Crystal & Case & Functional & Result \\
\hline
second transition state in the aqueous cleavage of the Si-Si bond of Si(SiH3)2(OH)-SiH3 (a cluster model of silicon) by F⁻ & 4 further explicit waters, etchant at 1 mol/L, associative path; at this point: Si-Si breaks and H transfer & B3LYP-D4/C-PCM & Si–Si_LG distance (LG: leaving group) 3.758 Å; absolute value of the imaginary frequency 36 cm-1 \\
the intermediate in the aqueous cleavage of the Si-Si bond of Si(SiH3)2(OH)-SiH3 (a cluster model of silicon) by HF2⁻ with NH4⁺ & 3 further explicit waters, etchant at 1 mol/L, its parts already together, associative path; at this point: adduct & B3LYP-D4/C-PCM & Si–Si_LG distance (LG: leaving group) 2.345 Å; new Si–F bond length 2.046 Å; new bond–leaving group bond angle 83 ° \\
first transition state in the aqueous cleavage of the Si-Si bond of SiH(OH)-SiH2 in the ring SiH(OH)(SiH2)4 (a cluster model of amorphous silicon) by HF & 3 further explicit waters, etchant at 1 mol/L, associative path; at this point: Si-F forms and 2 H transfers & B3LYP-D4/C-PCM & Si–Si_LG distance (LG: leaving group) 2.447 Å; absolute value of the imaginary frequency 464 cm-1; d(Si–F) of the forming bond 1.926 Å; angle of the bond being formed to the leaving-group bond 177 ° \\
first transition state in the aqueous cleavage of the Si-Si bond of SiH(OH)2-SiH3 (a cluster model of silicon) by water & 3 further explicit waters, in pure water, direct path with no adduct; at this point: Si-O forms, Si-Si breaks and H transfer & B3LYP-D4/C-PCM & Si–Si_LG distance (LG: leaving group) 3.096 Å; absolute value of the imaginary frequency 129 cm-1; d(Si–O) of the forming bond 1.698 Å; angle of the bond being formed to the leaving-group bond 174 ° \\
second transition state in the aqueous oxidation of the Si-Si bond of SiF-Si at a corner of a ten-atom cage cut from silicon and capped with H, as on a (111) face (a cluster model of silicon) by H2O2 & 3 further explicit waters, etchant at 1 mol/L, multistep oxidation; at this point: Si-O forms, Si-Si breaks, O-O breaks and 2 H transfers & B3LYP-D4/C-PCM & Si–Si_LG distance (LG: leaving group) 2.499 Å; absolute value of the imaginary frequency 352 cm-1 \\
the intermediate in the aqueous oxidation of the Si-Si bond of SiH2(OH)-Si(SiH3)3 (a cluster model of silicon) by HO2⁻ & 3 further explicit waters, etchant at 1 mol/L, multistep oxidation; at this point: adduct & B3LYP-D4/C-PCM & Si–Si_LG distance (LG: leaving group) 2.386 Å \\
first intermediate in the aqueous cleavage of the Si-Si bond of Si(OSiH3)(SiH3)(OH)-SiH3 (a cluster model of silicon with oxygen) by OH⁻ & 3 further explicit waters, etchant at 1 mol/L, associative path; at this point: adduct & B3LYP-D4/C-PCM & Si–Si_LG distance (LG: leaving group) 2.359 Å \\
first intermediate in the aqueous cleavage of the Si-Si bond of Si(OSiH3)3-SiH3 (a cluster model of silicon under its native oxide) by HF & 3 further explicit waters, etchant at 1 mol/L, associative path; at this point: adduct & B3LYP-D4/C-PCM & Si–Si_LG distance (LG: leaving group) 2.345 Å; new Si–F bond length 1.754 Å; new bond–leaving group bond angle 92 ° \\
the third intermediate in the aqueous cleavage of the Si-Si bond of SiHF2-SiH3 (a cluster model of silicon) by HF2⁻ & 3 further explicit waters, etchant at 1 mol/L, associative path; at this point: with the bond broken and a new group on the center & B3LYP-D4/C-PCM & Si–Si_LG distance (LG: leaving group) 5.139 Å \\
aqueous SiH3-SiH3 & initial state, bond at the dash not yet attacked & B3LYP-D4/C-PCM & Si–Si_LG distance (LG: leaving group) 2.348 Å \\
third intermediate in the aqueous cleavage of the Si-Si bond of SiH2(OH)-SiF3 (a cluster model of silicon) by HF2⁻ & 3 further explicit waters, etchant at 1 mol/L, associative path; at this point: with the bond broken and a new group on the center & B3LYP-D4/C-PCM & Si–Si_LG distance (LG: leaving group) 4.865 Å \\
the second intermediate in the aqueous cleavage of the Si-Si bond of SiH2(OH)-SiH2F (a cluster model of silicon) by OH⁻ & 3 further explicit waters, etchant at 1 mol/L, associative path; at this point: with the bond broken and a new group on the center & B3LYP-D4/C-PCM & Si–Si_LG distance (LG: leaving group) 4.211 Å \\
first transition state in the aqueous cleavage of the Si-Si bond of Si(OSiH3)(SiH3)(OH)-SiH3 (a cluster model of silicon with oxygen) by water & 3 further explicit waters, in pure water, associative path; at this point: Si-O forms and 2 H transfers & B3LYP-D4/C-PCM & Si–Si_LG distance (LG: leaving group) 2.359 Å; absolute value of the imaginary frequency 636 cm-1; d(Si–O) of the forming bond 1.855 Å; angle of the bond being formed to the leaving-group bond 90 ° \\
second transition state in the aqueous cleavage of the Si-Si bond of Si(OSiH3)3-SiH3 (a cluster model of silicon under its native oxide) by HF & 3 further explicit waters, etchant at 1 mol/L, associative path; at this point: Si-Si breaks & B3LYP-D4/C-PCM & Si–Si_LG distance (LG: leaving group) 3.020 Å; absolute value of the imaginary frequency 141 cm-1 \\
gaseous Si(SiH3)Cl3⁺ & doublet, cation of: trichloro(silyl)silane & ωB97X-D3(BJ) & interatomic distance d(Si-Si) 2.624 Å; distance between the central Si atom and a coordinating Cl atom 1.981 Å; Cl-Si-Cl angle (at the central atom) 117 degrees; Cl-Si-Si angle (at the central atom) 101 degrees \\
the second transition state in the aqueous cleavage of the Si-Si bond of SiH2(OH)-Si(OH)3 (a cluster model of silicon) by F⁻ & 3 further explicit waters, etchant at 1 mol/L, associative path; at this point: Si-Si breaks & B3LYP-D4/C-PCM & Si–Si_LG distance (LG: leaving group) 3.278 Å; absolute value of the imaginary frequency 45 cm-1 \\
second transition state in the aqueous cleavage of the Si-Si bond of Si(SiH3)2(OH)-SiH3 (a cluster model of silicon) by HF & 2 further explicit waters, etchant at 1 mol/L, associative path; at this point: Si-Si breaks and 2 H transfers & B3LYP-D4/C-PCM & Si–Si_LG distance (LG: leaving group) 3.616 Å; absolute value of the imaginary frequency 58 cm-1 \\
the second intermediate in the aqueous cleavage of the Si-Si bond of SiF3-SiH3 (a cluster model of silicon) by OH⁻ & 3 further explicit waters, etchant at 1 mol/L, associative path; at this point: adduct & B3LYP-D4/C-PCM & Si–Si_LG distance (LG: leaving group) 2.348 Å; new Si–O bond length 1.684 Å; new bond–leaving group bond angle 124 ° \\
second transition state in the aqueous cleavage of the Si-Si bond of Si(SiH3)(OH)2-SiH3 (a cluster model of silicon) by NH3 & 3 further explicit waters, etchant at 1 mol/L, associative path; at this point: Si-Si breaks & B3LYP-D4/C-PCM & Si–Si_LG distance (LG: leaving group) 3.453 Å; absolute value of the imaginary frequency 77 cm-1 \\
second transition state in the aqueous oxidation of the Si-Si bond of SiH3-SiH3 (a cluster model of silicon) by H2O2 with NH3 & 3 further explicit waters, etchant at 1 mol/L, its parts already together, multistep oxidation; at this point: Si-O forms, Si-Si breaks and O-O breaks & B3LYP-D4/C-PCM & Si–Si_LG distance (LG: leaving group) 2.450 Å; absolute value of the imaginary frequency 522 cm-1 \\
first intermediate in the aqueous cleavage of the Si-Si bond of Si(GeH3)2(OH)-SiH3 (a cluster model of SiGe) by OH⁻ & 3 further explicit waters, etchant at 1 mol/L, associative path; at this point: adduct & B3LYP-D4/C-PCM & Si–Si_LG distance (LG: leaving group) 2.348 Å \\
the third transition state in the aqueous cleavage of the Si-Si bond of SiH2(OH)-SiH2SiH3 (a cluster model of silicon) by OH⁻ & 3 further explicit waters, etchant at 1 mol/L, associative path; at this point: H transfer & B3LYP-D4/C-PCM & Si–Si_LG distance (LG: leaving group) 4.053 Å; absolute value of the imaginary frequency 1143 cm-1 \\
the reactant complex of the gas-phase oxidative addition Ru(chd)(CO)2 + Si2H6 → Ru(SiH3)2(chd)(CO)2 & singlet; chd: 1,3-cyclohexadiene & ωB97X-D3(BJ) & length of the Si-Si bond cleaved in the reaction 2.33 Å; Mayer bond order of the silicon–silicon bond that breaks during the reaction 0.93; internuclear distance R(Ru–Si) for the shorter bond formed on going from reactants to products 2.43 Å; Mayer bond order of the shorter Ru-Si bond formed in the reaction 0.66; Ru–Si bond length (longer bond formed by the reaction) 3.81 Å; Mayer bond order of the longer Ru-Si bond formed in the reaction 0.03 \\
first intermediate in the aqueous oxidation of the Si-Si bond of SiF3-SiH3 (a cluster model of silicon) by HO2⁻ & 3 further explicit waters, etchant at 1 mol/L, multistep oxidation; at this point: adduct & B3LYP-D4/C-PCM & Si–Si_LG distance (LG: leaving group) 2.345 Å; new Si–O bond length 1.869 Å; new bond–leaving group bond angle 92 ° \\